First-principles data

Compound	Symmetry	System	Method	Remark	Result
C54 RuAl₂	-	vanadium-for-Ru substitution, 1 in 8	M05	doubtful: the moment doesn't fit the electron count, so bands are partly filled on this k-mesh	theoretical energy separation between the highest filled and lowest empty states 0.000 eV; net spin magnetic moment per cell 2.75 μB; highest spin moment of any atom 2.155 μB
Ga₄NP₂As	P-4m2, tetragonal	Si-for-As substitution, 1 in 4	r2SCAN+D4	-	theoretical energy separation between the highest filled and lowest empty states 0.000 eV
stannite Cu2CdSnSe4	I-42m	Co substituting for Cu, 1 in 8	r2SCAN+rVV10	doubtful: the moment doesn't fit the electron count, so bands are partly filled on this k-mesh	theoretical energy separation between the highest filled and lowest empty states 0.000 eV
Cu2ZnGeTe4	I-4	V substituting for Ge, 1 in 4	LDA	doubtful: the moment doesn't fit the electron count, so bands are partly filled on this k-mesh	theoretical energy separation between the highest filled and lowest empty states 0.000 eV
Ga₄Al₃P₃As₄	R3m, rhombohedral	neutral native P interstitial, 42-atom cell	HSE06	-	theoretical energy separation between the highest filled and lowest empty states 0.000 eV
CrRuFeGe	R3m, rhombohedral	Si-for-Ge substitution, 1 in 8	optPBE-vdW	-	theoretical energy separation between the highest filled and lowest empty states 0.183 eV
zinc-blende InP	F-43m	Sb substituting for In, 1 in 16	HSE06	-	theoretical energy separation between the highest filled and lowest empty states 0.650 eV
Ga₅AlN₅As	P3m1, trigonal	Zn-for-Ga substitution (site 1 of 5), 1 in 20	r2SCAN+D3(BJ)-ATM	-	theoretical energy separation between the highest filled and lowest empty states 0.000 eV